First-principles data

formula, symmetry, theory, result
Ba3InAlSn2, Imm2, DFT-r2SCAN, interband ε2 at 3 eV 11; interband ε2 at 5 eV 5.1
ScZr2Zn, P4mm, DFT-r2SCAN, dNN(Sc–Zn) 2.88 Å; dNN(Zr–Zn) 2.92 Å; smallest zirconium–zirconium separation d_min 3.17 Å